DFT results

r2SCAN+U run on Cs3Co4O8 (space group P2) finished: computed minimum direct band gap = 1.42 eV
r2SCAN run on KLi2CuSe2 (space group P4/nmm) finished: ρ = 3.75 g/cm^3, decomposition energy (negative if stable) = 81 meV/atom, cohesive energy (E_coh) = 3.21 eV per atom
r2SCAN run on BaMg(CO3)2 (space group R-3c) finished: ρ = 3.83 g/cm^3, decomposition energy (negative if stable) = 1 meV/atom, cohesive energy (E_coh) = 5.93 eV per atom [expt.: BaMg(CO3)2 (norsethite, R32): density 3.838 g/cm³ (298 K, X-ray)]
PBE run on TiAl3-type Pd3In (space group I4/mmm) finished: formation energy from the elements = -0.45 eV per atom
PBE run on Ta2V3B10 (space group P6/mmm) finished: average volume per atom = 8.4 Å³ per atom
r2SCAN run on Lu7AlC2 (space group Fm-3m) finished: formation energy from the elements = -0.26 eV per atom
r2SCAN run on Ba2SrPb2O7 (space group Pca2_1) finished: computed energy band gap = 1.02 eV
an independent-particle absorption spectrum (r2SCAN, shifted to G0W0's gap) run on SrIn2P2 (space group P6_3/mmc), gap: G0W0, wavelength: 589, thickness: 500 finished: computed absorption onset relative to the band gap = 0.24 eV, index of refraction n for 589 nm light = 3.60, Δn at 589 nm = 0.146
r2SCAN run on thorium germanate (space group I4_1/a) finished: formation energy from the elements = -3.01 eV per atom
HSE06 run on LiBaAs (space group P6_3/mmc) finished: average volume per atom = 27.2 Å³ per atom
r2SCAN run on CeNi5Ge3 (space group Cmcm) finished: largest local moment = 0.94 Bohr magnetons, absolute spin polarisation at the Fermi level = 0.0 %
PBE run on CsRbPt (space group P6_3/mmc) finished: average volume per atom = 38.2 Å³ per atom